Simulation summary

Calculations on magnesium sulphide (space group F$\bar{4}$3m, cubic) with r2SCAN meta-GGA yield an a-axis lattice constant of 5.662 Å, a density of 2.062 g/cm³, an average nearest-neighbor distance of 2.452 Å and an average bond length from Mg to its 4 closest atoms of 2.452 Å. Measurements on it find a = 5.62 Å (zincblende). Measurements on MgS (NaCl type, Fm-3m) find a density of 2.66 g/cm³.